perovskite SrTiO3 with 4 Sr replaced by Ba in a supercell of 8 formula units, one quasi-random cell, (110) film clamped to the lattice of SrRuO3, space group Cc, pseudocubic axes a ≤ b / PBEsol (remark: not checked against measurements; functionals give different space groups; for one orientation of the dopants; omits the quantum motion that keeps real SrTiO3 non-polar; includes local shifts around the defects) / mean polar displacement Δ_Ti along a 0.085 Å / average polar displacement of Ti along b 0.085 Å / mean Ti polar displacement along the c axis 0.008 Å
interphase-boundary diffusion of Ir along coincidence-matched Rh(111)/Al-terminated α-Al2O3(0001), matched at 3:1 surface cells, rotated by 30°, Al2O3 strained by -2.2% and -2.2% / r²SCAN (remark: this method missed its lab check; an idealized interface; the cell's two interfaces act on each other across the thin layer) / segregation energy from the Rh lattice interior, most stable bulk site as reference (negative = stable segregation) -0.05 eV
an antiparallel bilayer of Bi2SeTe2 in AbCaB BaCbA stacking, sites lettered from the bottom, anions in capitals / rev-vdW-DF2 (remark: not checked against measurements; sensitive to the choice of valence shells) / energy relative to AbCaB CbAcB stacking 132.90 meV per unit cell / distance from the top atomic plane of the lower layer to the bottom atomic plane of the upper layer 3.908 Å
interstitial Ru in amorphous TiSi2O6, charge +2, mean over cells / HSE06 on r²SCAN geometries (remark: not checked against measurements; a learned potential made the glass; an electronic state is unsure) / overall barrier to travel 10 Å from the most stable position 2.08 eV
α-Al2O3, point defect Pt_Al, charge -3, Pt relaxed off the site / HSE06 / 4th shortest Pt···O contact distance among O atoms adjacent to Pt or to its initial position 2.68 Å / longitudinal spring constant between platinum and its 4th nearest oxygen atom among the neighbors of its relaxed and initial positions 3.3 eV/Å² / 5th shortest Pt···O contact distance among O atoms adjacent to Pt or to its initial position 2.92 Å / longitudinal spring constant between platinum and its 5th nearest oxygen atom among the neighbors of its relaxed and initial positions 1.3 eV/Å² / 6th shortest Pt···O contact distance among O atoms adjacent to Pt or to its initial position 2.94 Å / longitudinal spring constant between platinum and its 6th nearest oxygen atom among the neighbors of its relaxed and initial positions 1.0 eV/Å²
non-crystalline In-Zn oxide of metal composition In:Zn = 5:1, O atom (neighbours In at 2.10 Å (which has 5 O), In at 2.11 Å (5 O), In at 2.14 Å (5 O); 1.68 Å from the defect) at an O vacancy (charge +2; the missing O was bonded to 3 In and 1 Zn; nearest metals In at 2.2 Å, In at 2.3 Å, Zn at 2.7 Å, In at 2.7 Å and In at 3.4 Å) / r²SCAN with half a core hole (remark: such values missed their lab check; a learned potential made the glass) / oxygen K-edge absorption threshold shift ΔE relative to the same atom in the absence of the defect 0.22 eV / change in oxygen K-edge X-ray absorption centroid energy from that of the same atom without the defect 0.02 eV
reaction HN(CH3)2* → N(CH3)2* + H* on Al-terminated D023-ZrAl3(110) / r²SCAN+rVV10//rev-vdW-DF2 (remark: not checked against measurements) / reaction energy E_rxn, non-interacting separate adsorbates -0.67 eV
amorphous mixed oxide of indium, gallium and zinc in the atomic proportions 1:4:1, Ga atom (bonded to 5 O at 1.87 to 2.05 Å), defect-free, quenched sample 5 / r²SCAN (remark: such values missed their lab check; a learned potential made the glass; the sign means little, as η is near 1) / ⁷¹Ga quadrupole coupling constant (C_Q) -5.2 MHz / asymmetry ηQ of the quadrupole coupling tensor 0.92